Calculated properties

At the DFT (PBE) level, a (110) slab of cadmium sulfide (~15 Å thick, outermost S replaced by Se) shows a mean nearest-neighbour distance of 2.545 Å, a thickness d from the bottommost to the topmost atom of 13.22 Å and a separation between a replacement atom and the closest atom in the rest of the thin film of 2.584 Å.
At the DFT (r2SCAN) level, TiP-type zirconium monoarsenide shows a N(E) within ~0.4 eV of E_F of 0.350 states/eV per atom.
According to DFT (LDA), Re3MoTe8 (Pm) has a N(E) within ~0.4 eV of E_F of 0.464 states/eV per atom.
According to DFT (PBEsol), the (101) surface of cobalt distannide (I4/mcm) (10.2 Å thick layer) has a mean nearest-neighbour distance of 2.599 Å, a vertical distance between the film's topmost and bottommost nuclei of 8.875 Å and a shortest interatomic contact of 2.520 Å.
According to PET-OMat-S (machine-learned potential), the (110) surface of GdYN2 (P4/mmm) (9.8 Å thick layer) has a specific surface energy of 0.90 J/m^2.
At the WC level, the (100) surface of W2Mo3 (C2/m) (6.5 Å thick layer) (remark: doubtful: it includes the strain energy of another functional's geometry) shows a specific surface energy of 3.45 J/m^2.
According to DFT (r2SCAN), a two-dimensional structure of indium monotelluride (P63/mmc) (2 layers thick) has an ionisation energy of 5.28 eV.
At the PW91 level, the (10-11) surface of PtTe (R-3m) (10.1 Å film) (remark: doubtful: it includes the strain energy of another functional's geometry) shows a specific surface energy of 0.80 J/m^2.
According to DFT (PBE), a (001) slab of Fe2Ni3 (slab thickness ca. 13 Å, Miller indices {110} in the underlying cubic lattice, Pt substitution at the outermost Ni positions) has a magnetic moment per atom of 1.48 Bohr magnetons per atom.
According to DFT (LDA), a two-dimensional structure of vanadium tetrafluoride has a highest spin moment of any atom of 0.948 Bohr magnetons.
According to DFT (r2SCAN), the (010) surface of IrNiSi2 (Pmc21) (11.9 Å thick layer) has a specific surface energy of 2.85 J/m^2.
At the MACE-MPA-0+D3(BJ) (machine-learned potential) level, HfZrTi2O8 (Pm) shows a heat of formation of -3.29 eV atom⁻¹.
According to DFT (PBEsol), a neutral Al vacancy (site 1 of 3) in InAl3O6 (Cm) (30-atom cell) has a net magnetic moment of the simulation cell (spin only) of 3 Bohr magnetons and a highest spin moment of any atom of 0.535 Bohr magnetons.
At the DFT (PBEsol) level, BaSrZrTiO6 (Pmm2) (remark: doubtful: the cell and its end members may not have kept one structure) shows an excess enthalpy over a mechanical mixture of Pmm2 BaSrTi2O6 and Pmm2 BaSrZr2O6 of 13.28 meV atom⁻¹.
At the DFT (LDA) level, Mn3Pd3SiGe2 (P-62m) shows a N(E) within ~0.4 eV of E_F of 0.514 states/eV per atom, a spin polarisation near the Fermi level of -51.96 % and a highest spin moment of any atom of 3.038 Bohr magnetons.
According to DFT (PBEsol), the neutral niobium vacancy in δ′-niobium nitride (supercell size: 36 atoms) has an average outward relaxation of the first-neighbor shell around the defect of 0.087 Å and a displacement d_max of the most displaced host atom of 0.105 Å.